Simulation summary

I4/mcm Mo5Si3(100) on I41/a ZrGeO4(001) was studied in r2SCAN+rVV10, where its shortest distance across equals 2.13 Å and its interface dipole equals 0.0514 eV.
Pm-3n V3Si(110) on P63mc CdS(11-20) was studied in r2SCAN+rVV10, where its shortest distance across equals 2.28 Å and its interface dipole equals -0.620 eV.
Within r2SCAN+rVV10, a film of La (111) (Fm-3m) on Al2O3 (0001) (R-3c), fit 2 is found to have a shortest distance across of 2.53 Å and an interface dipole of 0.461 eV.
Within r2SCAN+rVV10, a film of Au (100) (Fm-3m) on BaSrTi2O6 (110) (I4mm) [perovskite (100)] is found to have a shortest distance across of 2.53 Å and an interface dipole of 0.926 eV.
a film of Nb (110) (Im-3m) on GaBO3 (10-11) (R-3c) was studied in r2SCAN+rVV10, where its shortest distance across equals 2.15 Å and its interface dipole equals 0.320 eV.
Within r2SCAN+rVV10, a film of Ti2AlN (0001) (P6_3/mmc) on GdNbO4 (110) (C2/c) is found to have a shortest distance across of 1.94 Å and an interface dipole of 3.53 eV.
a film of TiC (100) (Fm-3m) on AuI (001) (P4_2/ncm) was studied in r2SCAN+rVV10, where its shortest distance across equals 3.30 Å and its interface dipole equals 0.154 eV.
a film of MoSi2 (101) (I4/mmm) on La2Hf2O7 (110) (Fd-3m), fit 2 was studied in r2SCAN+rVV10, where its shortest distance across equals 1.68 Å and its interface dipole equals 1.98 eV.
a film of Ti5Si3 (10-10) (P6_3/mcm) on MgNb2O6 (110) (Pbcn) was studied in r2SCAN+rVV10, where its shortest distance across equals 1.92 Å and its interface dipole equals -0.0608 eV.
Within r2SCAN+rVV10, a film of LaMg2 (100) (Fd-3m) on MgO (100) (Fm-3m) is found to have a shortest distance across of 2.05 Å and an interface dipole of 1.39 eV.
Within r2SCAN+rVV10, a film of MgO (100) (Fm-3m) on Si (100) (Fd-3m), fit 2 is found to have a shortest distance across of 1.74 Å and an interface dipole of -1.80 eV.
a film of Ti2AlN (0001) (P6_3/mmc) on Si3N4 (10-10) (P6_3/m) was studied in r2SCAN+rVV10, where its shortest distance across equals 2.05 Å and its interface dipole equals -0.526 eV.
a film of NiAl (110) (Pm-3m) on Ag3AsSe3 (11-20) (R3c) was studied in r2SCAN+rVV10, where its shortest distance across equals 2.37 Å and its interface dipole equals 0.135 eV.
a film of W5Si3 (100) (I4/mcm) on Sc2O3 (100) (Ia-3) was studied in r2SCAN+rVV10, where its shortest distance across equals 1.91 Å and its interface dipole equals 2.46 eV.
a film of Na (110) (Im-3m) on GdTaO4 (11-1) (P2/c), fit 4 was studied in r2SCAN+rVV10, where its shortest distance across equals 2.25 Å and its interface dipole equals -0.120 eV.
a film of TiN (100) (Fm-3m) on CsAu (100) (Pm-3m) was studied in r2SCAN+rVV10, where its shortest distance across equals 2.71 Å and its interface dipole equals -0.983 eV.
a film of ZnFe2O4 (100) (Fd-3m) on ZnGa2O4 (100) (Fd-3m) was studied in r2SCAN+rVV10, where its shortest distance across equals 1.95 Å and its interface dipole equals -0.103 eV.
a film of W (110) (Pm-3n) on Bi12GeO20 (110) (I23) was studied in r2SCAN+rVV10, where its shortest distance across equals 1.84 Å and its interface dipole equals 1.00 eV.
a film of Be (0001) (P6_3/mmc) on BaZrO3 (110) (Pm-3m) was studied in r2SCAN+rVV10, where its shortest distance across equals 1.64 Å and its interface dipole equals 2.87 eV.
a film of SrPd2 (110) (Fd-3m) on MoO3 (100) (Pnma) was studied in r2SCAN+rVV10, where its shortest distance across equals 2.30 Å and its interface dipole equals -3.73 eV.
a film of Zr5Ge3 (10-10) (P6_3/mcm) on ScPtSb (110) (F-43m) was studied in r2SCAN+rVV10, where its shortest distance across equals 2.74 Å and its interface dipole equals -0.221 eV.
a film of Al (100) (Fm-3m) on BaWO4 (001) (I4_1/a) was studied in r2SCAN+rVV10, where its shortest distance across equals 1.99 Å and its interface dipole equals 1.71 eV.
a film of MnIr (110) (P4/mmm) on CrGeTe3 (0001) (R-3) was studied in r2SCAN+rVV10, where its shortest distance across equals 2.47 Å and its interface dipole equals 0.105 eV.
a film of Zr (0001) (P6_3/mmc) on RbN3 (112) (I4/mcm) was studied in r2SCAN+rVV10, where its shortest distance across equals 2.01 Å and its interface dipole equals 2.61 eV.